With HSE06, we obtain for a Zn_W center in tungstenite (WS2) (P63/mmc, no. 194) (remark: a lower state may be missing) a q_min (lowest stable charge state) of -2 e.